First-principles data

When Sc$_{2}$Pt$_{2}$Ga$_{3}$Al (Cm, No. 8) is calculated with PBEsol, the lowest optical phonon at the zone centre (negative if imaginary) is 87.44 cm⁻¹. When the Sr$_{2}$Cu$_{6}$As$_{5}$ (101) surface (I4/mmm, No. 139) (slab thickness = 4.1 Å) is calculated with rev-vdW-DF2 (remark: doubtful: it includes the strain energy of another functional's geometry), the surface energy is 0.87 J/m2. When the (110) surface of NiB (Pnma) (7.8 Å film) is calculated with BEEF-vdW, the work function is 5.46 eV. We ran PBEsol on the La$_{2}$PdCu (010) surface (Amm2, No. 38) (slab thickness = 3.9 Å) and found that its surface energy is 1.02 J/m2. We ran HSE06+D3(BJ) on a neutral S-on-Sn antisite (site 2 of 2) in Ta2Sn2S7Se (P3m1) (48-atom cell, from the pure elements) (remark: doubtful: it includes the strain energy of another functional's geometry) and found that its defect formation energy is 3.41 eV. We ran PBEsol on a Mn$_{\mathrm{Ti}}$ center (next to 4 Ir, 4 Rh and 4 Ti) in Ti$_{3}$IrRh$_{2}$ (P4/mmm, No. 123) (1/12 substitution) and found that its density of states within about 0.4 eV of the Fermi level is 0.956 states/eV per atom, its spin polarisation near the Fermi level is -4.47 %, its net spin moment of the cell is 3.901 μB and its largest spin moment on one atom is 3.543 μB. When the (101) surface of Fe3Co2Pd (P4/mmm) (10.4 Å film) is calculated with r²SCAN+rVV10, the net moment is 2.19 μB/atom. When a Pt$_{\mathrm{Ni}}$ center in Cr$_{3}$Ni (Pm-3n, No. 223) (1/8 substitution) is calculated with optB88-vdW, the density of states within about 0.4 eV of the Fermi level is 1.400 states/eV per atom. We ran HSE06 on Au3In2Sn (P21/m) and found that its density of states within about 0.4 eV of the Fermi level is 0.271 states/eV per atom. When MgZr4Rh5 (P4/mmm) is calculated with HSE06, the calculated band gap is 0.00 eV. When Sc2BiS (C2/m) is calculated with r2SCAN, the elastic Debye temperature is 328.0 K. We ran r2SCAN on a neutral V$_{\mathrm{Sc}}$ center (site 2 of 4) in Sc$_{5}$Al$_{3}$N$_{8}$ (P2/m, No. 10) (32-atom simulation cell) and found that its mean outward shift of the defect site's first shell of neighbours is 0.099 Å and its largest shift of a host atom is 0.117 Å. We ran r²SCAN+D4 on an As$_{\mathrm{Te}}$ center (site 1 of 2) in Cd$_{5}$Se$_{3}$Te$_{2}$ (Cm, No. 8) (1/6 substitution) (remark: doubtful: the moment doesn't fit the electron count, so bands are partly filled on this k-mesh) and found that its net spin moment of the cell is 0.556 μB and its largest spin moment on one atom is 0.097 μB. When the In$_{2}$AsSb (110) surface (Pmc2$_{1}$, No. 26) (slab thickness = 11.6 Å) is calculated with HSE06, the ionization energy is 5.06 eV. When the NbNiSi (100) surface (P4/nmm, No. 129) (slab thickness = 8.8 Å) is calculated with MACE-MPA-0 (machine-learned potential), the surface energy is 2.54 J/m2. We ran r2SCAN on Zn substituting for Pt in Pt2Al3 (P-3m1) (5.56% Zn) and found that its density of states within about 0.4 eV of the Fermi level is 0.164 states/eV per atom. When TaV$_{4}$S$_{8}$ (C2/m, No. 12) is calculated with PBEsol (remark: doubtful: it relaxed to a cell whose proportions differ from the given one's by over 8%), the density of states within about 0.4 eV of the Fermi level is 0.712 states/eV per atom, the spin polarisation near the Fermi level is 2.98 %, the largest spin moment on one atom is 0.145 μB and the energy of mixing from V5S8 and Ta5S8 in the C2/m structure is 25.40 meV/atom. We ran r2SCAN on an As$_{\mathrm{Ge}}$ center (5-fold site) in Ca$_{2}$Ir$_{4}$InGe$_{3}$ (C222, No. 21) (1/9 substitution) and found that its lattice constant a is 5.912 Å, its lattice constant b is 5.907 Å, its lattice constant c is 10.64 Å, its mean distance from the doped site to its 5 nearest neighbours is 2.446 Å and its change in volume per atom is -0.498 %. When a Bi$_{\mathrm{Se}}$ center (site 2 of 2) in RbSe (P31m, No. 157) (1/18 substitution) is calculated with LDA, the net spin moment of the cell is 1 μB and the largest spin moment on one atom is 0.216 μB. We ran r2SCAN on a 2D sheet of MnPt$_{3}$O$_{8}$ (R-3m, No. 166) (2-layer) (remark: not the ground state) and found that its largest spin moment on one atom is 2.973 μB. When a Sn$_{\mathrm{Sb}}$ center (next to 4 In) in In$_{3}$Ga$_{3}$As$_{4}$Sb$_{2}$ (Pmm2, No. 25) (1/4 substitution) is calculated with PBEsol, the calculated gap between filled and empty levels is 0.000 eV. We ran r2SCAN on a neutral Sb-on-Si antisite in Ni9SiSb2 (P4/mmm) (48-atom cell) and found that its mean outward shift of the defect site's first shell of neighbours is 0.086 Å and its largest shift of a host atom is 0.107 Å. When a Sb$_{\mathrm{Ge}}$ center in Mg$_{4}$Ir$_{2}$GeSi (P-6m2, No. 187) (1/4 substitution) is calculated with PBEsol, the substitution energy is 0.59 eV. We ran PBEsol on Bi substituting for Te (6-fold site) in a sheet of As4S3Te3 (1 in 6) and found that its substitution energy is 0.88 eV. When TlNiGaF$_{6}$ (P312, No. 149) is calculated with PBEsol, the elastic constant C44 is 13.11 GPa, the largest spin moment on one atom is 1.671 μB, the Poisson's ratio (Hill average) is 0.334, the longitudinal speed of sound in a polycrystal is 3.528 km/s, the transverse speed of sound in a polycrystal is 1.762 km/s and the elastic Debye temperature is 234.3 K. We ran HISS on a (10-10) slab of beta1-potassium hexafluorouranate(IV) (slab thickness = 11.3 Å) and found that its calculated band gap is 5.27 eV. We ran LDA on the Y$_{2}$RuCo (110) surface (Fm-3m, No. 225) (slab thickness = 14.1 Å) and found that its work function is 3.81 eV. When a neutral Cu$_{\mathrm{i}}$ center in AsNbO$_{4}$ (P-1, No. 2) (36-atom simulation cell) is calculated with SOGGA (remark: doubtful: the moment doesn't fit the electron count, so bands are partly filled on this k-mesh), the net spin moment of the cell is 0.689 μB and the largest spin moment on one atom is 0.160 μB. We ran rVV10 on a neutral Cl$_{\mathrm{N}}$ center in MnN$_{2}$Cl$_{2}$ (C2/m, No. 12) (35-atom simulation cell) (remark: not the ground state; doubtful: the cell isn't fully relaxed) and found that its net spin moment of the cell is 37 μB and its largest spin moment on one atom is 4.499 μB. We ran LDA on the Ni$_{2}$InGa$_{2}$ (10-10) surface (P-3m1, No. 164) (slab thickness = 11.0 Å) and found that its density of states within about 0.2 eV of the Fermi level is 0.468 states/eV per atom. We ran r2SCAN on MgYCu$_{2}$ (Fm-3m, No. 225) (remark: doubtful: the k-mesh, or the interpolation on it, may be too coarse) and found that its density of states within about 0.4 eV of the Fermi level is 0.653 states/eV per atom. We ran optB86b-vdW on TiNb$_{2}$SiGe$_{5}$ (C2, No. 5) (remark: doubtful: it includes the strain energy of another functional's geometry) and found that its energy of formation is -0.43 eV/atom.